the copper titanium oxide Cu₂Ti₅O₁₁ in C2/m was studied in r²SCAN+U, where its compression modulus equals 134 GPa.

intermetallic Pt₃ZnGa₂ in P4/mmm was studied in r2SCAN, where its compression modulus equals 195 GPa.

Within r2SCAN, intermetallic CrIr₃ in I4/mmm is found to have a compression modulus of 308 GPa.

the potassium scandium sulfide K₂Sc₄S₅ in P3̄m1 was studied in r²SCAN+rVV10, where its compression modulus equals 45 GPa.

Ni₅Sb₄O₁₅ in P3̄ was studied in r2SCAN, where its compression modulus equals 200 GPa.

Within r2SCAN, the nickel scandium telluride NiScTe₂ in Pmna is found to have a compression modulus of 25 GPa.

InHf2NS2 in R-3m was studied in r2SCAN, where its compression modulus equals 72 GPa.

Within r2SCAN, the calcium bismuth chloride Ca₂BiCl in I4₁/amd is found to have a compression modulus of 29 GPa.

Within r2SCAN, strontium iodate (Sr(IO₃)₂) in Pa3̄ is found to have a compression modulus of 15 GPa.

Within r2SCAN, CuZnBeAlTe₄ in I4̄ is found to have a compression modulus of 55 GPa.

Within r²SCAN+U, the vanadium molybdenum oxide V₂Mo₃O₁₂ in C2/c is found to have a compression modulus of 52 GPa.

Within PBEsol, FeB-type zirconium monosilicide is found to have a compression modulus of 152 GPa.

Sc₁₄Sn₄B₁₈N₃ in P3̄m1 was studied in PBEsol, where its compression modulus equals 151 GPa.

Bi₆O₈Te in R3̄ was studied in r2SCAN, where its compression modulus equals 18 GPa.

Within r2SCAN, ZnAl₂GeAs₄ in P4̄2m is found to have a compression modulus of 72 GPa.

BaAc₂GeSe₂ in Pmma was studied in r²SCAN+rVV10, where its compression modulus equals 51 GPa.

ThFe3Co2 in P6/mmm was studied in r2SCAN, where its compression modulus equals 141 GPa.

Within r2SCAN, the cobalt hafnium nitride CoHfN₂ in P3m1 is found to have a compression modulus of 195 GPa.

Within r²SCAN+rVV10, the rubidium magnesium telluride Rb₂Mg₇Te₈ in P4̄m2 is found to have a compression modulus of 33 GPa.

Within r²SCAN+rVV10, the gallium aluminum antimonide Ga₇AlSb₈ in F4̄3m is found to have a compression modulus of 56 GPa.

Within r2SCAN, ZrIrAl5 in P4/mmm is found to have a compression modulus of 127 GPa.

Li5SbTe in P4/mmm was studied in r²SCAN+rVV10, where its compression modulus equals 31 GPa.

Within r²SCAN+U+rVV10, copper peroxide (CuO₂) in Pbca is found to have a compression modulus of 128 GPa.

LiMnPd14S16 in Cm was studied in r2SCAN, where its compression modulus equals 109 GPa.